First-principles data

According to r2SCAN, Mo₅Nb₄Ti (space group No. 123) has a density of 9.047 g/cm³, a mean distance to the nearest neighbour of 2.776 Å, a lattice constant a of 3.211 Å, a lattice constant c of 16.01 Å and a mean distance from the Ti site to its 8 nearest neighbours of 2.768 Å.
At the r2SCAN+rVV10 level, Ni₅Cr (space group No. 65) shows a magnetic moment of 0.77 μB/atom.